Calculations on the (100) surface of Li3NbS4 [I41/amd] with r2SCAN+rVV10 yield a surface energy per unit area of 0.5 J/m². With DFT (r2SCAN), we obtain for SnAlInZnN4 [Pc] an E_f of -0.5 eV atom⁻¹. With DFT (LDA), we obtain for the PbYGe2(010) surface [Cmcm] a work function φ of 4.1 eV. With hybrid DFT (HSE06), we obtain for CrIn2FeO6 [R3] a total magnetic moment per atom of 0.2 μ_B/atom. Calculations on Fe3B4 [Immm] with DFT (r2SCAN) yield an atomic volume of 8 A^3/atom. With DFT (r2SCAN), we obtain for a neutral vacancy on the Zn sublattice in Zn2Ag2Sc3 [I4mm] a net magnetic moment of the vacancy supercell relative to the pristine supercell of 0.00 μB. Calculations on the LaCa5Ge3(031) surface [Imm2] with DFT (r2SCAN) yield a surface energy per unit area of 0.6 J/m². With DFT (r2SCAN), we obtain for TaTiS4 [Cc] a total magnetic moment per atom of 0.0 μ_B/atom. With r2SCAN+rVV10, we obtain for BeZn2Te3 [Imm2] a calculated lowest direct bandgap of 2.45 eV. With G0W0 from r2SCAN (with r2SCAN's spin-orbit coupling added), we obtain for lithium stannate (Li2SnO3) [Fddd] a calculated min. direct gap (G0W0, incl. SOC) of 6.06 eV and a calculated energy difference between the lowest direct and fundamental quasiparticle gaps (G₀W₀ including spin–orbit coupling) of 0.00 eV. With r2SCAN+D4, we obtain for PtAuSe4 [P2/m] an atomic volume of 22 A^3/atom. Calculations on the Zn4CuBa4Cs2Ge4Si25(110) surface [I-4] with DFT (r2SCAN) yield a surface energy per unit area of 0.9 J/m². Calculations on chalcopyrite cadmium silicon arsenide [I-42d] with HSE06+D3 yield an atomic volume of 23 A^3/atom. Calculations on Sc2Cu2Sr2BaO5Te2 [I4/mmm] with hybrid DFT (HSE06) yield a calculated Eg of 2.8 eV. Calculations on ZnIn2As2Te [P3m1] with the study of doping limits (r2SCAN+rVV10, against HSE06's band edges) yield a depth of the n-type pinning level below the bottom of the conduction band of -0.22 eV. Calculations on Li9MoN5 [I-4] with evGW0 yield a calculated Eg of 4.0 eV.